Computed values

Mn2BiTe [No. 139] was studied in r2SCAN, where its density ρ equals 5.92 g/cc, its crystal binding energy relative to isolated atoms equals 2.91 eV/atom and its DOS(EF) equals 0.313 per eV per atom.

Within r2SCAN+rVV10, AgNbMo2Te6 [P63/mcm] is found to have an E_f of -0.28 eV/atom.

The (100) facet of Cu3Sn2Si3P6 [No. 217] was studied in r2SCAN, where its surface energy per unit area equals 1.01 J/m2.

AlC2P [I-42d] was studied in r2SCAN, where its calculated direct gap Eg^dir equals 1.67 eV.